DFT results

r²SCAN+rVV10 with HSE06 band edges gives a TlSbTe₂(10-14)/GaP(110) heterostructure a valence band discontinuity ΔEv (positive if higher in TlSbTe₂) of 0.645 eV and a conduction band discontinuity ΔEc (positive if higher in TlSbTe₂) of -1.46 eV.
r²SCAN+rVV10 with HSE06 band edges predicts that a SrCl₂(110)/ZnAl₂S₄(110) heterostructure has a valence band discontinuity ΔEv (positive if higher in SrCl₂) of -1.39 eV and a conduction band discontinuity ΔEc (positive if higher in SrCl₂) of 1.85 eV.
r²SCAN+rVV10 with HSE06 band edges gives a Li₂O(111)/Bi₂O₂Se(101) heterostructure, lattice match 2 a valence band discontinuity ΔEv (positive if higher in Li₂O) of -1.48 eV and a conduction band discontinuity ΔEc (positive if higher in Li₂O) of 4.23 eV.
r²SCAN+rVV10 with HSE06 band edges predicts that a KBr(100)/Sr₄As₂O(001) heterostructure has a valence band discontinuity ΔEv (positive if higher in KBr) of -3.35 eV and a conduction band discontinuity ΔEc (positive if higher in KBr) of 0.418 eV.
r²SCAN+rVV10 with HSE06 band edges predicts that a SrF₂(110)/cubic GaN(110) heterostructure has a valence band discontinuity ΔEv (positive if higher in SrF₂) of -3.74 eV and a conduction band discontinuity ΔEc (positive if higher in SrF₂) of 2.33 eV.
r²SCAN+rVV10 with HSE06 band edges predicts that Fm-3m SrO(100) on Cmce Bi2TeO6(010) has a valence band discontinuity ΔEv (positive if higher in SrO) of 0.174 eV and a conduction band discontinuity ΔEc (positive if higher in SrO) of 1.98 eV.
r²SCAN+rVV10 with HSE06 band edges predicts that a KF(100)/BaI₂(100) heterostructure has a valence band discontinuity ΔEv (positive if higher in KF) of -1.55 eV and a conduction band discontinuity ΔEc (positive if higher in KF) of 2.95 eV.
r²SCAN+rVV10 with HSE06 band edges predicts that F-43m AlP(110) on R-3 ZnSnF6(01-12) has a valence band discontinuity ΔEv (positive if higher in AlP) of 4.33 eV and a conduction band discontinuity ΔEc (positive if higher in AlP) of 0.272 eV.